Simulation summary

r²SCAN gives La8RuRh2Ir (P2/m, #10) a formation energy per atom of -0.5 eV atom⁻¹.
r2SCAN+rVV10 predicts that PdRhTe6 (R-3, #148) has a formation energy per atom of -0.2 eV atom⁻¹.
r²SCAN gives Co2PdPt8 (C2/m, #12) a formation energy per atom of -0.1 eV atom⁻¹.
r²SCAN predicts that Rb4KCd3F12 (Im-3m, #229) has a formation energy per atom of -2.6 eV atom⁻¹.
r²SCAN gives Ta2NiGe (P-1, #2) a formation energy per atom of -0.3 eV atom⁻¹.
r²SCAN predicts that SrAg9Zn3 (C2/m, #12) has a formation energy per atom of -0.1 eV atom⁻¹.
r2SCAN+rVV10 predicts that PtIrS4 (C2/m) has a formation energy per atom of -0.4 eV atom⁻¹.
r2SCAN+rVV10 gives Pt3Te8 (R-3, #148) a formation energy per atom of -0.3 eV atom⁻¹.
r²SCAN predicts that kyawthuite (BiSbO4) (C2/c, #15) has a formation energy per atom of -1.5 eV atom⁻¹.
r²SCAN gives ScNi2Zn10 (Cmcm, #63) a formation energy per atom of -0.2 eV atom⁻¹.
r2SCAN+rVV10 predicts that Ba4MgRh2Cu (P-6m2, #187) has a formation energy per atom of -0.2 eV atom⁻¹.
r²SCAN gives Au6InGa2 (C2/c, #15) a formation energy per atom of -0.1 eV atom⁻¹.
r2SCAN+rVV10 gives CrVTe4 (C2/m, #12) a formation energy per atom of -0.4 eV atom⁻¹.
r²SCAN predicts that CaCuSi (Imm2) has a formation energy per atom of -0.4 eV atom⁻¹.
r²SCAN predicts that CeMgPN (R-3m, #166) has a formation energy per atom of -1.3 eV atom⁻¹.
r2SCAN+rVV10 predicts that Tl3Pr2TbS6 (C2/m) has a formation energy per atom of -1.7 eV atom⁻¹.
r2SCAN+rVV10 predicts that Ba2Rh2Sb (C2/c, #15) has a formation energy per atom of -0.6 eV atom⁻¹.
r²SCAN gives Au4GaSn (C2/m, #12) a formation energy per atom of -0.1 eV atom⁻¹.
r2SCAN+rVV10 gives PbTe (P6_3/mmc, #194) a formation energy per atom of -0.4 eV atom⁻¹. Measurements on PbTe (Fm-3m) find a formation enthalpy of -70.7 kJ/mol (298 K).
r²SCAN gives Ba3Ga3Ge2 (Cmcm) a formation energy per atom of -0.6 eV atom⁻¹.
r²SCAN predicts that V3Ru (Immm, #71) has a formation energy per atom of -0.3 eV atom⁻¹.
r²SCAN gives HfZnIn (P-6m2, #187) a formation energy per atom of -0.2 eV atom⁻¹.
r²SCAN gives NiAlAs (F-43m, #216) a formation energy per atom of -0.5 eV atom⁻¹.
r²SCAN gives V4CN (C2/m, #12) a formation energy per atom of -0.8 eV atom⁻¹.